Task: estimate the SOGGA result for Tl2NbBr4I2 in I4/mmm.
Answer: volume 31.4 Å³/atom

Q: What does PBEsol give for Ni3GeTe4 in I-42m?
A: The volume is 23.8 Å³/atom.